DFT results

compound, symmetry, system, method, ionization potential (IP) [eV]
(100) ordered La2S0.5Se2.5 surface, "Immm, orthorhombic", 8.6 Å film, mBEEF, 5.5
SnGe2Se2Te, Cmc21, "(110) surface, 11.4 Å film", PBEsol, 4.4
(11-20) BaCu2Se2 surface, "P-3m1, trigonal", 8.3 Å film, PBEsol+D3, 3.4
RbLiZnO2, C2/m, "(100) surface, 14.3 Å film", HISS, 4.2
(0001) ordered Si0.5Ge0.5 surface, "P-6m2, hexagonal", "12.9 Å film, hydrogen-capped", r2SCAN, 4.5
(110) Bi2SeO6 surface, "Ccce, orthorhombic", 8.0 Å film, PBEsol, 6.6
(111) K2Po surface, "Fm-3m, cubic", 4.8 Å film, WC, 3.4
(010) FrSeO2F surface, "P2_1/m, monoclinic", 16.5 Å film, sX-LDA, 7.6